Simulation summary

## silicon (Si), complex formed by substitutional gallium and an iron interstitial (Ga_Si–Fe_i), charge +1, spin 2, about Cs symmetry, nucleus: Si with 4 Si at 2.36 to 2.40 Å and 1 Fe at 2.89 Å, 2.89 Å from the atom with the most spin, mean of 2 alike
PBEsol on HSE06 geometries results
remark: the isotropic part lacks core polarization
isotropic HFCC of ²⁹Si: -5.32 MHz
²⁹Si anisotropic hyperfine parameter b (with A∥ = a + 2b): -0.52 MHz